With r2SCAN on HSE06 geometries, we obtain for a nearest-neighbor Mn(Ga)–Vac(N) pair in gallium nitride (charge +3, spin 2, about Cs symmetry, nucleus: Ga with 4 N at 1.92 to 1.98 Å, 2.97 Å from the atom with the most spin, mean of 2 alike) (remark: the isotropic part lacks core polarization; in a test radical the isotropic part was over 25% off the all-electron value) a ⁶⁹Ga isotropic hyperfine coupling of 13.6 MHz and a ⁶⁹Ga anisotropic hyperfine parameter b (A∥ = a + 2b) of 1.32 MHz.